Calculated properties

crystal; space group; system; measured; functional; remark; result
Rb2CdSnCl6; R-3, No. 148; -; -; DFT-PBEsol; -; E_form -1.49 eV atom⁻¹
CuSO4; I-4, No. 82; -; CuSO4 (orthorhombic, Pnma): formation enthalpy = -769.9 kJ/mol (298 K); MACE-MPA-0 (machine-learned potential); doubtful: it relaxed to a cell whose proportions differ from the given one's by over 8%; E_form -1.23 eV atom⁻¹
BaCdIn3; I-4m2, No. 119; under uniaxial strain of +1% in the [100] direction; -; DFT (r2SCAN); -; atomic volume 29.6 Å³/atom
TiMnRhPb; F-43m, No. 216; -; -; RPA@r2SCAN; -; E_form -0.18 eV atom⁻¹